formula; symmetry; case; method; remark; result
monoclinic La2NiZnO6; C2/m, monoclinic; neutral Zn monovacancy, 40-atom supercell; r²SCAN+rVV10; -; "M_tot per cell 1.995 μB; max. atomic spin moment m_s 0.122 μB"
(10-10) trigonal SnHgS2 surface; P-3m1, trigonal; d_slab = 12.6 Å; AM05; doubtful: the gap is so narrow that the bands may be crossed or inverted; theoretical direct band gap 0.543 eV
tetragonal Y2Au2Sn; P4_2/mnm, tetragonal; -; r²SCAN+rVV10; -; cell volume per atom 23.0 Å³ per atom
tetragonal Ag2HgO4; I4_1/a, tetragonal; -; HSE06 hybrid DFT; -; "theoretical largest energy gap near the Fermi level 1.869 eV; theoretical occupied-unoccupied gap 1.869 eV"
FeN4; P-1; As substituting for N (3-fold site), 1 in 28; DFT (PBEsol); -; "near-Fermi-level density of states (DOS, window half-width ≈ 0.4 eV) 0.340 states/eV per atom; max. atomic spin moment m_s 0.451 μB"
monoclinic Ga5AlN3P3; Cm, monoclinic; -; DFT (PBEsol); -; near-Fermi-level density of states (DOS, window half-width ≈ 0.4 eV) 0.027 states/eV per atom
tetragonal ScPtAu; I4mm, tetragonal; neutral Au monovacancy, 27-atom host supercell, chemical potentials taken from the elemental phases; SG4; -; E_f 1.48 eV
cubic CoFe; Pm-3m, cubic; substitutional Rh impurity at the Fe site, 1 of 16 replaced; r2SCAN meta-GGA; doubtful: it includes the strain energy of another functional's geometry; substitution energy 0.66 eV
orthorhombic ordered Sc0.25Al0.75N; Amm2, orthorhombic; neutral Al monovacancy (site 1 of 2), 64-atom host supercell, chemical potentials taken from the elemental phases; SevenNet-0 (machine-learned potential); -; E_f 7.91 eV
rock-salt potassium hydride; -; substitutional Cs impurity at the K site, 1 of 16 replaced; r2SCAN meta-GGA; -; "lattice constant a 5.709 angstrom; mean distance between the dopant and its 6 nearest neighbours 3.007 angstrom; relative variation of the volume per atom 2.947 %"
TaRuRhGe; -; (100) surface slab, thickness: approx. 8 Å; HSE06 hybrid DFT; -; work function Φ 4.59 eV
(110) orthorhombic CdGaNO surface; Pca2_1, orthorhombic; d_slab = 8.9 Å; HSE06 hybrid DFT; -; conduction band minimum below the vacuum level 4.01 eV